Calculated properties

Within DD-PBE0, amorphous InGaZnO4 of low density (4.75 g/cm³) (remark: a learned potential made the glass; larger cells give narrower gaps) is found to have a calculated band gap including tail states of 4.15 eV. an isolated Mg⁰–Sc⁰ atom pair (lowest-energy electronic solution found, head-on encounter, energy as ECM) was studied in scalar-relativistic Hartree-Fock (remark: not checked against measurements), where its classical turning point at 1000 eV equals 0.4198 Å and its classical turning point at 3000 eV equals 0.2598 Å. Within PBE0-D3(BJ), the gas-phase reaction AlH2 → AlH + H is found to have an Al-H bond distance to the departing ligand in the reactant complex of 1.601 Å, a Wiberg-Mayer bond order to the leaving group (total) of 0.94, a reciprocal of the compliance constant of the bond that breaks of 193 N/m, a net Bader charge on the leaving group in the reactant of -0.72 e and a De (frozen fragment geometries) of 223 kJ mol⁻¹. Within PW6B95-D3(BJ)//ωB97X-D3(BJ), the exchange reaction Rh(CH2CHCH2)3(g) + AlH(CH3)2(g) → RhH(CH2CHCH2)2(g) + Al(CH2CHCH2)(CH3)2(g) (remark: not checked against measurements) is found to have a ΔrH(298 K) of 4.3 kJ mol⁻¹. Within harmonic transition-state theory on RPBE//rev-vdW-DF2, CCH2OH* dissociation into CH2C* and OH* on Co(0001) is found to have a log10 k_fwd (s⁻¹) at 200 °C of 3.3, a log10 k_fwd (s⁻¹) at 300 °C of 4.9, a log10 k_fwd (s⁻¹) at 400 °C of 6.0 and a 300 °C reverse rate constant per site at unit coverages, log10(k/s⁻¹) of 0.9. near-interfacial O_i defect in an a-SiO2/a-InGaZnO4 stack (1.7 Å into the amorphous InGaZnO4 from interface 2, bonded to 1 O at charge +2, bonded to 1 Ga + 1 In + 1 Zn at charge -2) was studied in DFT-HSE06 (remark: one site in one model; this method missed its lab check), where its isotropic hyperfine coupling constant A_iso of the 17O nucleus with the most spin density, charge state +1 equals -43.3 MHz. Within B2GP-PLYP-D3(BJ)//ωB97X-D3(BJ), dissociative electron attachment to gas-phase SiH3(OAc) yielding H⁻ and SiH2(OAc) (remark: not checked against measurements) is found to have an Eth (thermochemical, 0 K) of 3.38 eV. Within r²SCAN+rVV10, an inhibitor layer of methanesulfonic acid (bound by MeSO3H + OH* → CH3SO3* + H2O) on amorphous SiO2 with 4.1 OH per nm² (1.45 nm² cell, 0.7 molecules per nm²) (remark: one patch of a glass that a learned potential made; the slab has a lower form) is found to have a covered area fraction (van der Waals spheres) of 0.14, a maximum pinhole diameter of 11.5 Å and a mean top-atom height of the adsorbed molecules above the surface of 2.4 Å.